DFT results

Task: estimate the ωB97M-V//PBE0-D3(BJ) result for the gas-phase reaction MoCl5 + SiH4 → MoHCl4 + SiH3Cl (remark: not checked against measurements).
Answer: enthalpy of activation at 298 K (one step, relative to separated reactants) 52.3 kJ mol⁻¹, ΔG‡ (298 K, 1 bar), one step, relative to separated reactants 94 kJ mol⁻¹, ΔG‡ (500 K, 1 bar), one step, relative to separated reactants 123 kJ mol⁻¹ and ΔG‡ (700 K, 1 bar), one step, relative to separated reactants 152 kJ mol⁻¹

Q: What does DFT-r2SCAN give for a single F-for-O substitution in an amorphous oxide with cation composition In:Ga:Zn = 1:1:4 (at an O site originally bonded to Zn at 1.91 Å, Zn at 1.95 Å, Zn at 1.96 Å, In at 2.18 Å) (remark: a learned potential made the glass; not checked against measurements; one site in one model)?
A: The reaction energy for filling the oxygen vacancy with ½F2 (charge state 0 → +1, Fermi level at the CBM, negative if favorable) is -4.85 eV and the reaction energy for filling the oxygen vacancy with ½F2 (charge state +2 → +1, Fermi level at the CBM, negative if favorable) is -4.69 eV.

Q: What does rev-vdW-DF2 give for the decomposition of adsorbed Al(N(CH3)2)2Cl to adsorbed Al(N(CH3)2)2 and adsorbed Cl on IrAl(110) terminated by both Al and Ir (remark: this method missed its lab check)?
A: The activation energy from the adsorbed reactant is 0.68 eV and the transition-state level on the energy profile, with the gas-phase reactant as zero is -2.30 eV.

Task: estimate the optB88-vdW//PBE0-D3(BJ) result for the gas-phase reaction Sc(N(CH3)2)3 → Sc(CH3NCH2)(N(CH3)2) + HN(CH3)2 (remark: not checked against measurements).
Answer: Δ_rH(298 K) 240.9 kJ mol⁻¹

Q: What does DFT-HSE06 give for a Si dangling bond bonded to two Si atoms and one Ge atom near the SiO2/strained Si0.75Ge0.25(110) interface, Si0.75Ge0.25 at the in-plane lattice constant of Si (0.9 Å into the Si0.75Ge0.25 from interface 2) (remark: one site in one model; this method missed its lab check)?
A: The isotropic 29Si hyperfine parameter at the most spin-polarized atom in charge state 0 is -243.6 MHz.

Task: estimate the transition-state theory with Eckart tunneling on PW6B95-D3(BJ)//ωB97X-D3(BJ) result for the gas-phase reaction Hf(CH3)2Cp2 + Si(OH)(NH2)3 → Hf(OSi(NH2)3)(CH3)Cp2 + CH4 (second reactant: a molecular model of a silanol on nitride; surface modeled: silicon nitride) (remark: not checked against measurements).
Answer: log10 of the bimolecular rate constant in cm³/(molecule·s) at 100 °C (high-pressure limit) -18.2, log10 of the bimolecular rate constant in cm³/(molecule·s) at 200 °C (high-pressure limit) -18.1, log10 of the bimolecular rate constant in cm³/(molecule·s) at 300 °C (high-pressure limit) -18.0 and log10 of the bimolecular rate constant in cm³/(molecule·s) at 400 °C (high-pressure limit) -18.0

Task: estimate the RPBE on rescaled rev-vdW-DF2 geometries result for a single substitutional Ta impurity in the surface plane of Cu(110) (remark: the same calculation in rev-vdW-DF2 missed its lab check on pure metals).
Answer: energy to replace one copper atom with tantalum using the elemental solids as reservoirs 2.24 eV and segregation energy ΔE_seg referenced to a like site 3.7 Å beneath the surface (negative values favour this site) 1.06 eV

Q: What does HSE06 ΔSCF on r2SCAN+rVV10 geometries give for a C atom (bonded to H, O and C) of gaseous butanal (isolated molecule)?
A: The C 1s photoelectron peak position on a vacuum-referenced binding-energy scale calibrated with one experimental line is 293.78 eV and the C 1s binding energy shift relative to C bonded to 4 H in gas-phase CH4 is 2.94 eV.

Q: What does r2SCAN with a full core hole give for an O atom (neighbours Ga at 1.86 Å (which has 4 O), Zn at 1.96 Å (4 O), In at 2.22 Å (6 O), In at 2.41 Å (6 O)) in amorphous phase of In-Ga-Zn-O with 5:1:3 cation stoichiometry (defect-free, quenched sample 4, 1 eV broadening, energy scale calibrated to ZnO's measured peak) (remark: not checked against measurements; a learned potential made the glass)?
A: The absolute height of the 1st of 2 peaks in the oxygen K-edge absorption spectrum is 1.07 Mb and the O K-edge XANES peak height (absolute cross section, 2nd of 2 peaks) is 1.10 Mb.

Task: estimate the DFT-r2SCAN result for interstitial S in NiSi [Pnma] (most stable site, S takes a site of Ni and pushes that atom out, S next to 2 Ni and 4 Si, host Ni displaced off the lattice sites).
Answer: shortest sulfur-nickel distance 2.21 Å, shortest sulfur-silicon distance 2.21 Å and off-center displacement of S from the vacancy at the nearest ideal Ni site 0.63 Å

Q: What does transition-state theory with Eckart tunneling on r2SCAN-D4//ωB97X-D3(BJ) give for the gas-phase reaction SiCl3(CH2CH2CH3) + Si(NH2)(OSiH3)3 → Si(OSiH3)3(NHSiCl2(CH2CH2CH3)) + HCl (second reactant: a molecular model of an amino group on oxide; surface modeled: silicon oxynitride) (remark: not checked against measurements)?
A: The log10 of the bimolecular rate constant in cm³/(molecule·s) at 100 °C (high-pressure limit) is -26.0, the log10 of the bimolecular rate constant in cm³/(molecule·s) at 200 °C (high-pressure limit) is -24.4, the log10 of the bimolecular rate constant in cm³/(molecule·s) at 300 °C (high-pressure limit) is -23.3 and the log10 of the bimolecular rate constant in cm³/(molecule·s) at 400 °C (high-pressure limit) is -22.6.

Task: estimate the ωB97X-D3(BJ) result for gaseous SiF3(OiPr)⁺ (doublet, cation of: trifluoro(isopropoxy)silane).
Answer: largest fluorine–silicon–oxygen bond angle 107 degrees

Task: estimate the PBE0-D3(BJ)//ωB97X-D3(BJ) result for gas-phase negative ion formation via e⁻ + GaF2I → GaF2⁻ + I (remark: not checked against measurements).
Answer: thermochemical threshold at 0 K 0.13 eV

Task: estimate the DFT (LDA) result for polar o-ZrO2 with 3.12% of the cations replaced by Ba and 1.56% of the O sites left vacant as compensation (clamped to the polar phase's (111) plane at +2% biaxial strain, in its own lowest orientation, one quasi-random Zr31BaO63 cell) (remark: not checked against measurements).
Answer: shortest edge length of the pseudo-cubic unit cell 5.059 Å, middle pseudocubic lattice parameter 5.086 Å and longest cell edge in the pseudocubic setting 5.274 Å

Q: What does r2SCAN on r2SCAN+rVV10 geometries give for the adsorbed product of the step N-H* + HfCp(NMe2)3 → N-Hf(NMe2)3* + CpH on β-Si3N4(0001) with 6.0 NH2 and 6.0 NH per nm² (coverage 0.67 per nm²) (remark: the product may have lower forms)?
A: The ΔVL on adsorption with respect to the adsorbate-free substrate is 0.59 eV.

Task: estimate the harmonic transition-state theory on optB88-vdW//rev-vdW-DF2 result for the Langmuir–Hinshelwood step HCl* + O* → OH* + Cl* on Si-terminated TaSi2(10-12) (remark: the same calculation in rev-vdW-DF2 missed its lab check on barriers; the surface itself rearranges).
Answer: log10 k_fwd (s⁻¹ per site, unit coverages) at 200 °C 9.0, log10 k_fwd (s⁻¹ per site, unit coverages) at 300 °C 9.3, log10 k_fwd (s⁻¹ per site, unit coverages) at 400 °C 9.6 and log₁₀(k_−1/s⁻¹), reverse step, per site with θ = 1 for each reacting adsorbate, T = 300 °C 6.6

Q: What does HSE06 on r2SCAN+rVV10 geometries give for polar orthorhombic Hf0.5Zr0.5O2 whose cation sites are 6.25% Al and 3.12% Ge, with 1.56% of the O sites vacant to compensate (stress-free, one quasi-random Zr15Hf14Al2GeO63 cell, uniform polarization reversal with oxygen crossing the cation planes, through Pbcm)?
A: The calculated band-gap energy (at the transition state) is 4.85 eV.

Q: What does rev-vdW-DF2 give for the reaction SiOH* → OH* + Si* on Mo/Si-terminated tetragonal MoSi2(110) (remark: this method missed its lab check; the barrier may be too low, as DFT didn't follow the whole path)?
A: The activation energy from the adsorbed reactant is 0.76 eV.

Q: What does a collision-limit estimate on CCSD(T)//PBE0-D3(BJ) with Lindemann falloff give for the gas-phase reaction Ru(cod)(CO)3 → Ru(cod)(CO)2 + CO (cod: 1,5-cyclooctadiene) (remark: not checked against measurements)?
A: The upper-limit log10 k (k in s⁻¹) at 300 °C with 100 Pa of N2 as bath gas is 5.8.

Task: estimate the DFT-r2SCAN result for AlN in the flat-layer P6_3/mmc-type hexagonal structure (planarity imposed), 27.1% of cation sites occupied by Sc (clamped to the wurtzite phase's (0001) plane at 0% biaxial strain, one quasi-random Al35Sc13N48 cell) (remark: not checked against measurements).
Answer: film energy relative to the wurtzite-type film 283.3 meV per formula unit

Q: What does ωB97M-V//ωB97X-D3(BJ) give for dissociative electron attachment to gas-phase SeF yielding F⁻ and Se (remark: not checked against measurements)?
A: The thermochemical threshold at 0 K is 0.10 eV.

Task: estimate the RPBE//r2SCAN+rVV10 result for the reaction CH3* + H* → CH4(g) (recombinative desorption) at the two atoms of one dimer (Si-CH3 and Si-H) on hydrogen-passivated (2×1) reconstruction of the silicon (001) surface, outside the reaction site (2.36 nm² cell) (remark: not checked against measurements).
Answer: overall reaction energy, products separated 1.46 eV, reaction energy ΔE before by-product desorption, products adsorbed 1.54 eV and desorption energy E_des (gaseous product) -0.09 eV

Q: What does r2SCAN-D4//ωB97X-D3(BJ) give for gas-phase negative ion formation via e⁻ + FeCl(CO) → Fe(CO)⁻ + Cl (remark: not checked against measurements)?
A: The thermochemical threshold at 0 K is 3.96 eV.

Q: What does LAK on r2SCAN geometries give for a Zn atom (bonded to 4 O; 3.19 Å from the defect) at an O vacancy holding one H (charge +1; as H on metal; the missing O was bonded to 1 In and 2 Ga; nearest metals Ga at 2.1 Å, Ga at 2.4 Å, In at 2.7 Å, Zn at 3.2 Å and Zn at 3.2 Å) in amorphous phase of In-Ga-Zn-O with 2:1:2 cation stoichiometry (remark: such values missed their lab check; a learned potential made the glass)?
A: The C_Q (e²qQ/h) of ⁶⁷Zn is -15.1 MHz.

Q: What does rev-vdW-DF2 give for the bond scission of adsorbed CHCHCHCHC(C)O that gives CCHCHCHC(C)O* and H* on iridium (211) (remark: not checked against measurements)?
A: The ΔE_rxn (species adsorbed separately) is -0.15 eV.

Q: What does DD-PBE0 give for Cl_O in amorphous In-Zn oxide (In:Zn = 1:2) (at an O site originally bonded to Zn at 1.92 Å, Zn at 1.99 Å, Zn at 2.08 Å, In at 2.10 Å, Fermi level at the conduction band minimum, against ½Cl2 and ½O2) (remark: a learned potential made the glass; not checked against measurements; one site in one model; the ion has left its site, so it's more like an interstitial near a neutral vacancy)?
A: The formation energy at charge -1 is 4.05 eV.

Q: What does HSE06 on r2SCAN geometries give for ZnO (P63mc) with Nb on 6.25% of the Zn sites (2.6×10²¹ cm⁻³) (periodic array of neutral dopants, at the undoped r2SCAN lattice, no spin-orbit coupling) (remark: this method missed its lab check)?
A: The optical band gap widening of the undoped host with the same number of electrons in the rigid-band model is 1.999 eV, the electron optical mass (pristine host, rigid-band model, same carrier concentration) is 0.550 m0 and the unscreened plasma frequency ħω_p (rigid-band model of the undoped host, same electron density) is 2.57 eV.

Q: What does PBEsol (partly with r2SCAN force constants) + T-matrix and Boltzmann transport give for the Ba_{Si} defect in zinc-blende silicon carbide (charge +2, 4 unpaired electrons, no free-carrier scattering, 1e20 defects/cm³) (remark: the same calculation in r2SCAN missed its lab check on dopants that give free carriers; leaves out scattering by the defect's spin or reorientation; may not be converged in the phonon mesh)?
A: The lattice thermal conductivity at 300 K with defect scattering from the mass difference only is 183 W/(m K).

Q: What does PBE0-D3(BJ)/SMD//B3LYP-D4 give for the breaking of the Si-O bond in a cluster model of SiO2, Si(OSiH3)2Cl-OSiH3, on reaction with HF in the aqueous phase (3 further explicit waters, etchant at 1 mol/L, associative path) (remark: this method missed its lab check; a structure keeps a stray imaginary mode)?
A: The ΔG(IM2) relative to isolated reactants (adduct, T = 25 °C) is 45.7 kJ mol⁻¹.

Task: estimate the ωB97X-D3(BJ) result for the gas-phase reaction CH3CH2SH + Si(OCH3)(OSiH3)3 → CH3OH + Si(OSiH3)3(SCH2CH3) (second reactant: a molecular model of a methoxy group; surface modeled: silica).
Answer: entropy of reaction at 298 K and 1 bar -31.7 J/(mol K) and ΔZPE of reaction 5.9 kJ mol⁻¹

Task: estimate the r2SCAN+rVV10//rev-vdW-DF2 result for Mo(CO)6(ads) → Mo(CO)5(ads) + CO(ads) on Mo3Si(110) with Si termination (remark: the same calculation in rev-vdW-DF2 missed its lab check).
Answer: activation energy from the adsorbed reactant 0.80 eV and transition-state level on the energy profile, with the gas-phase reactant as zero 0.29 eV

Task: estimate the r2SCAN+rVV10 result for an O vacancy near the interface of monoclinic HfO2(001) on amorphous SiO2 (2.2 Å into the amorphous SiO2 from interface 1, total charge 0, reaction: among the atoms of Si-Si + a free H atom, a step that breaks Si-Si and Si-O and forms Si-H) (remark: one path at one site in one model; not checked against measurements).
Answer: energy of the final state relative to the neutral site alone and a free H atom -1.43 eV